{"formula": "Ho5Bi3", "sg": "Pnma", "xc": "r²SCAN+rVV10", "average Bader volume per Ho atom [Å^3]": 21.0, "average Bader volume per Bi atom [Å^3]": 40.3}
{"formula": "CsRb3Mg2Pb2", "sg": "Pm", "xc": "DFT (r2SCAN)", "effective mass of electrons [mₑ]": 0.13}
{"formula": "La2AgAuSn2", "sg": "P3m1", "xc": "DFT (r2SCAN)", "resistivity × MFP, worst axis [×10⁻¹⁶ Ω m²]": 593}
{"formula": "Mg2ZnCrN4", "sg": "I-42m", "xc": "DFT (r2SCAN)", "hole effective mass in the ab plane [mₑ]": 1.1, "c-axis hole mass mh,c [mₑ]": 6.3}
{"formula": "TlPbI2Cl", "sg": "Cmcm", "xc": "r²SCAN+rVV10", "occupation n_6s per Tl atom": 2.0, "centre of gravity of the occupied Tl 6s states with respect to the top of the valence band [eV]": -3.82, "occupation n_6p per Tl atom": 0.9, "occupation n_6s per Pb atom": 2.0, "centre of gravity of the occupied Pb 6s states with respect to the top of the valence band [eV]": -6.80, "occupation n_6p per Pb atom": 1.5}
{"formula": "CsAsP2O8", "sg": "P-3", "xc": "DFT (r2SCAN)", "principal component of the electric field gradient at the cesium site [×10²¹ V/m²]": 3.82, "asymmetry parameter of the electric field gradient at Cs": 0.00, "magnitude of e²qQ/h at the Cs site [MHz]": 0.317, "highest zero-field quadrupole resonance frequency of the Cs nuclei [MHz]": 0.068, "principal component of the electric field gradient at the arsenic site [×10²¹ V/m²]": 0.59, "asymmetry parameter of the electric field gradient at As": 0.00}
{"formula": "Ac3FeO6", "sg": "Cmc2_1", "xc": "r²SCAN+U", "Curie point Tc [K]": 8.2, "TMF [K]": 13, "Weiss constant θ [K]": 13, "energy width of the spin-wave spectrum [meV]": 2.4, "spin wave stiffness D [meV Å²]": 5.6, "exchange stiffness constant [pJ/m]": 0.06}
{"formula": "YMnF5", "sg": "C2/c", "xc": "r²SCAN+U", "effective mass of electrons [mₑ]": 0.65}